DFT results

Formula	Space group	System	Functional	Result
Al5NPAs3	R3m	at 1.5 GPa	HSE06	volume change -1.600 %
Hf₃Si₂	No. 127	-	PET-OMat-S (machine-learned potential)	volume per atom 18 A^3/atom